Simulation summary

Formula  Symmetry  Case  Theory  Remark  Result
Mg31InGe16  I-43m  -  B3LYP  -  volume per atom 22.1 Å^3/atom
AuZnGa (111) surface  F4̄3m  -  r²SCAN  -  surface energy 0.79 J m-2
TiSi2O6  C2/c  B on Si's site  r2SCAN, against HSE06's band edges  -  depth of the donor charge transition level from the CBM 4.24 eV
Ta₆₃WN₆₄  Fmmm  -  r²SCAN  -  volume per atom 10.7 Å^3/atom
V5Mo4Al  P4/mmm  -  r²SCAN  -  maximum atomic magnetic moment μ_max 0.83 Bohr magnetons; μ_0M_s 0.00 T; magnitude of the spin polarisation of the Fermi-level density of states 0.00 %; FM stabilisation energy against the most favourable competing order -13 meV per magnetic atom
Bi₁₂CoIn₃O₂₈  C2  -  r²SCAN  -  formation energy from the elements -1.24 eV per atom
U₃TiSn₅  P6₃/mcm  -  r²SCAN  -  mass per unit volume 9.92 g cm⁻³; E_compound − E_competing phases -26 meV/atom; cohesion energy 4.48 eV per atom; N(EF) 0.95 per eV per atom
Ti5C4O  R-3m  -  r²SCAN  -  mass per unit volume 4.99 g cm⁻³; E_compound − E_competing phases 38 meV/atom; cohesion energy 7.04 eV per atom; N(EF) 0.42 per eV per atom
Cd3BeTe4  I-42m  -  r²SCAN  -  r2SCAN electronic dielectric constant 7.44
GdNiBi  F4̄3m  -  r²SCAN  -  volume per atom 22.8 Å^3/atom
NbW₅  Cmmm  -  r²SCAN  -  rigidity modulus 140 GPa; Young's modulus E 363 GPa
Sc₂₃MoSe₂₄S₂₄  P1  -  HSEsol  the magnetic order is undecided  maximum atomic magnetic moment μ_max 1.90 Bohr magnetons; μ_0M_s 0.02 T